First-principles data

HfGeSi2O8 (P2/m) by PBE (remark: doubtful) -> ⟨d_NN⟩ (Hf site, 6-fold coordination) 2.054 Å
HfSSe (P21/m) by r²SCAN+D3(BJ) -> ⟨d_NN⟩ (Hf site, 6-fold coordination) 2.598 Å
ordered Zr0.25Hf0.75O2 (Cm) by PBEsol -> ⟨d_NN⟩ (Hf site, 6-fold coordination) 2.072 Å
H2Sb2HfO6 (P-3m1) by PBE+D3(BJ) (remark: doubtful) -> ⟨d_NN⟩ (Hf site, 6-fold coordination) 2.070 Å
HfSnTe4 (P2/m) by rev-vdW-DF2 -> ⟨d_NN⟩ (Hf site, 6-fold coordination) 2.884 Å
HfPtTe4 (P2/m) by rev-vdW-DF2 -> ⟨d_NN⟩ (Hf site, 6-fold coordination) 2.879 Å
W2HfS4Se2 (Cm) by PBE+D3(BJ) -> ⟨d_NN⟩ (Hf site, 6-fold coordination) 2.520 Å
ordered HfS0.5Se1.5 (Cm) by rev-vdW-DF2 -> ⟨d_NN⟩ (Hf site, 6-fold coordination) 2.641 Å
CdHfSi2O7 (C2) by PBEsol -> ⟨d_NN⟩ (Hf site, 6-fold coordination) 2.069 Å
MgHfSi2O7 (C2) by PBE -> ⟨d_NN⟩ (Hf site, 6-fold coordination) 2.100 Å
HfSi3O8 (P2/m) by r2SCAN -> ⟨d_NN⟩ (Hf site, 6-fold coordination) 2.030 Å
hafnium orthosilicate (HfSiO4) (P2_1/c) by r2SCAN -> ⟨d_NN⟩ (Hf site, 6-fold coordination) 2.061 Å
Li2HfO3 (C2/c) by PBEsol -> ⟨d_NN⟩ (Hf site, 6-fold coordination) 2.073 Å
HfSn2PtSe8 (C2/m) by r2SCAN -> ⟨d_NN⟩ (Hf site, 6-fold coordination) 2.686 Å
HfPtS2Se2 (P2/m) by PBE+D3(BJ) -> ⟨d_NN⟩ (Hf site, 6-fold coordination) 2.584 Å
HfSnSi2O8 (Pm) by PBEsol -> ⟨d_NN⟩ (Hf site, 6-fold coordination) 2.043 Å